DFT results

| crystal | system | functional | remark | ⁶⁷Zn quadrupolar coupling constant C_Q [MHz] | EFG tensor asymmetry |
|---|---|---|---|---|---|
| amorphous 1:3:2 indium-gallium-zinc oxide | Zn atom (bonded to 5 O; 3.26 Å from the defect) at an O vacancy holding one H (charge -1; as H on metal; the missing O was bonded to 1 In, 1 Ga and 1 Zn; nearest metals Zn at 1.5 Å, Ga at 1.6 Å, In at 2.4 Å, Ga at 3.1 Å and Zn at 3.3 Å) | r²SCAN | such values missed their lab check; a learned potential made the glass; the structure isn't a minimum in HSE06; metals trap two of the electrons, and in HSE06 such forms are almost never as stable as charge +1 | 18.2 | 0.80 |